Simulation summary

Within r²SCAN+rVV10, a single W atom adsorbed on Ta(110) at a biaxial strain of −1.5% is found to have a shortest distance to an Ta atom at the most stable adsorption site of 2.48 Å, an adatom height at the lowest-energy site, relative to the outermost atom of the clean surface of 1.70 Å, a Bader charge at the lowest-energy site of -0.65 e and an adatom local spin magnetic moment, magnitude, by Hirshfeld analysis at the energetically most favourable site of 0.00 Bohr magnetons.